{"formula": "amorphous In-Ga-Zn oxide (In:Ga:Zn = 10:1:1)", "case": "In atom (bonded to 5 O at 2.09 to 2.25 Å), defect-free, quenched sample 4", "xc": "DFT-r2SCAN", "remark": "such values missed their lab check, which had only other elements; a learned potential made the glass", "¹¹⁵In NMR quadrupolar coupling parameter C_Q [MHz]": 345, "electric field gradient asymmetry parameter": 0.50}
{"formula": "CH₃NC(CH₃)NCH₂* on Ru(10-15)", "xc": "detailed balance with unit sticking on optB88-vdW//rev-vdW-DF2", "remark": "the same calculation in rev-vdW-DF2 missed its lab check on binding energies", "log10 of the desorption rate constant in s⁻¹ at 200 °C": -20.1, "log10 of the desorption rate constant in s⁻¹ at 300 °C": -13.4, "log10 of the desorption rate constant in s⁻¹ at 400 °C": -8.6}
{"formula": "layered hexagonal (held flat) Zn0.67Mg0.33O with Ge on 2.08% of the cation sites and compensating vacancies on 2.08% of the cation sites", "case": "stress-free, one quasi-random Zn30Mg16GeO48 cell", "xc": "DFT-r2SCAN", "remark": "not checked against measurements", "a-axis length [Å]": 3.446, "cell parameter c [Å]": 4.342}
{"formula": "bare W(110)", "case": "reaction MoO2(acac)2 → C10H13MoO6* + H* (by C-H scission; MoO2(acac)2 = bis(acetylacetonato)dioxomolybdenum) at a full inhibitor layer of aniline (bound by aniline → C6H6N* + ½ H2; 2.0 per nm²), less one molecule per cell,, 1.48 nm² cell, gas at 10 Pa", "xc": "transition-state theory on rev-vdW-DF2//r2SCAN+rVV10", "remark": "not checked against measurements; with estimated vibrations", "E_a(from adsorbed state, 250 °C) in the Arrhenius rate law [eV]": 0.24, "log10 of the first-order rate constant for reaction of the adsorbed species, in s⁻¹, at 250 °C": 10.8, "common logarithm of the rate coefficient for the reverse process (per second) at 250 °C": 4.7, "log10 of the fraction of impinging molecules that react at 250 °C": 0.0}
{"formula": "bare Mo(110)", "case": "N atom (bonded to H, C and N, and to Mo of the surface) of intact adsorbed benzotriazole, coverage 0.89 per nm²", "xc": "r2SCAN+rVV10", "bond distance R(N–H) [Å]": 1.02, "bond distance R(N–C) [Å]": 1.43, "r(N-N) [Å]": 1.51, "length of the N-Mo bond to the substrate [Å]": 2.23, "height relative to the topmost heavy atom of the surface before adsorption [Å]": 2.1}
{"formula": "hydrogenated amorphous silicon-carbon alloy (a-SiC:H) with 42 at.% H (model composition Si₄₀C₄₄H₆₀)", "case": "reaction Si-CH3 + HCl → Si-Cl + CH4 of one molecule with one Si-CH3 bond, at one 1.89 Å bond picked as typical, with the attacked Si bonded to 3 C and 1 Si, and the leaving C to 3 H and 1 Si at angles of 107°, 107° and 119° to the bond", "xc": "r2SCAN+rVV10", "remark": "the glass is a bond-switching model", "change in zero-point energy on forming the prereaction complex from the gas-phase molecule and the empty glass [eV]": 0.04, "vibrational zero-point term in the reaction energy (starting from the free molecule and the gas-free glass, ending with the by-product as free gas) [eV]": 0.07}
{"formula": "first intermediate in the aqueous cleavage of the Ge-O bond of Ge(OH)3-OSiH3 (a cluster model of SiGe's oxide) by NH3", "case": "3 further explicit waters, etchant at 1 mol/L, associative path; at this point: adduct", "xc": "ωB97M-V/SMD//B3LYP-D4", "Wiberg bond index of the Ge–O bond to the leaving group": 0.59, "IAO charge on the central Ge atom [e]": 1.70, "intrinsic atomic orbital (IAO) charge of the departing oxygen [e]": -1.01, "Ge-N Wiberg bond order (new bond)": 0.44}
{"formula": "orthorhombic antipolar ZrO₂ (space group No. 61, Pbca) containing aluminum on 6.25% of its cation sites and charge-balancing oxygen vacancies on 1.56% of its O sites", "case": "clamped to the polar phase's (111) plane at 0% biaxial strain, in its own lowest orientation, one quasi-random Zr30Al2O63 cell", "xc": "r2SCAN+rVV10", "cell volume normalized per cation site [Å^3]": 33.54, "half the trace of the in-plane stress tensor (tensile positive) [GPa]": 2.2}
{"formula": "gas-phase reaction ZnCl(OtBu) → ZnCl + OtBu", "xc": "ωB97M-V//PBE0-D3(BJ)", "remark": "not checked against measurements; unsure, as CCSD(T) disagrees", "bond dissociation enthalpy (BDE) at 298 K [kJ/mol]": 350.7, "Gibbs energy change on reaction at 298 K and 1 bar [kJ/mol]": 302, "Gibbs energy change on reaction at 500 K and 1 bar [kJ/mol]": 267, "Gibbs energy change on reaction at 700 K and 1 bar [kJ/mol]": 233}
{"formula": "the gas-phase dissociative electron attachment e⁻ + HfS2 → HfS⁻ + S", "xc": "CCSD(T)//ωB97X-D3(BJ)", "remark": "not checked against measurements", "thermodynamic energy threshold E_thr at 0 K [eV]": 3.24}
{"formula": "monoclinic Ga₂O₃", "case": "nitrogen substitutional on oxygen (NO), on the O site with 3 Ga neighbours at a mean 1.91 Å, net spin 1 μB at charge +4 and 0 μB at charge +3", "xc": "DD-r2SCAN", "remark": "it has rearranged away from the named sites; the same atoms are lower as another defect; one charge is never the lowest (negative U); the spin is unsure; the host also self-traps holes; such values missed their lab check", "vertical valence-band-to-defect transition energy, initial charge +4 [eV]": 3.61}
{"formula": "CCC adsorbate on the Ni/Si-terminated NiSi(111) facet", "xc": "rev-vdW-DF2", "shortest adsorbate-to-substrate C–Si bond distance [Å]": 1.82, "shortest adsorbate-to-substrate C–Ni bond distance [Å]": 1.92, "d_max(C-C) within the adsorbate [Å]": 1.43}
{"formula": "acac* → CH₃CCHC(CH₃)O* + O* reaction on aluminum/nickel-terminated NiAl(110)", "case": "acac: acetylacetonate", "xc": "rev-vdW-DF2", "remark": "not checked against measurements", "reaction energy E_rxn, non-interacting separate adsorbates [eV]": -0.13}
{"formula": "gaseous P(O)H", "case": "name: hydridooxophosphorus", "xc": "ωB97M-V//ωB97X-D3(BJ)", "O 2p contribution to the hole orbital after ionisation without geometry relaxation [%]": 46, "P 3p contribution to the hole orbital after ionisation without geometry relaxation [%]": 22, "H 1s contribution to the hole orbital after ionisation without geometry relaxation [%]": 18, "P 3s contribution to the hole orbital after ionisation without geometry relaxation [%]": 11, "√⟨r²⟩ of the orbital emptied upon vertical ionization [Å]": 1.5}
{"formula": "the reactant complex of the gas-phase abstraction InCl3 + SiH3 → InCl2 + SiH3Cl", "case": "doublet", "xc": "PBE0-D3(BJ)//ωB97X-D3(BJ)", "remark": "not checked against measurements", "enthalpy relative to the separated reactants at 298 K [kJ/mol]": -50.7}
{"formula": "AlN(10-10) with one NH₂ on each surface Al atom and one H on each surface N atom", "case": "N atom (in C9H24HfN3; bonded to 2 C and Hf; one of 3 alike) of the adsorbed product of the step N-H* + Hf(NEtMe)4 → N-Hf(NEtMe)3* + HNEtMe, coverage 1.08 per nm²", "xc": "r2SCAN ΔSCF on r2SCAN+rVV10 geometries", "remark": "not checked against measurements; the product may have lower forms", "binding-energy offset of the N 1s photoemission line from that of N bonded to one Hf and 2 C in Hf(NMeEt)4 gas [eV]": -1.53, "initial-state N 1s CLS (ref. N bound to 2 C and Hf in TEMAH gas) [eV]": -0.63, "relaxation contribution to the N 1s chemical shift, referenced to N bonded to 2 C and one Hf in the free Hf(NEtMe)4 molecule [eV]": -0.90}